HSE06 run on baddeleyite-type hafnium(IV) oxide, substitutional Fe on the Hf site (Fe_Hf), charge -1, 5 unpaired electrons finished: d(Fe–O) for the 7th nearest O atom = 2.46 Å, spring constant along the line from iron to the 7th closest oxygen atom = -2.5 eV/Å²